DFT results

triclinic Cs3KTl4O4 (P1, triclinic) by PBEsol (remark: doubtful) -> hole conductivity effective mass (directional harmonic mean) 1.207 mₑ
Na6O2BrCl (Fm-3m) by LDA -> hole conductivity effective mass (directional harmonic mean) 1.419 mₑ
ZrHfTiGeO8 (Pm) by revPBE -> hole conductivity effective mass (directional harmonic mean) 3.049 mₑ
monoclinic Bi4S4BrCl3 (Pm, monoclinic) by LAK -> hole conductivity effective mass (directional harmonic mean) 0.764 mₑ
monoclinic AlGa3N4 (Cm, monoclinic) by PBEsol -> hole conductivity effective mass (directional harmonic mean) 0.530 mₑ
orthorhombic GeS, two-dimensional crystal, number of layers: 2 by rVV10 -> hole conductivity effective mass (directional harmonic mean) 1.517 mₑ
rhombohedral NaLiTaNbO6 (R3, rhombohedral) by PBE -> hole conductivity effective mass (directional harmonic mean) 2.461 mₑ, energy relative to the composition-weighted average of Li2TaNbO6 and Na2TaNbO6 in their R3 forms 16.77 meV/atom
orthorhombic NaLi2C3 (Imm2, orthorhombic) by optB88-vdW -> hole conductivity effective mass (directional harmonic mean) 2.717 mₑ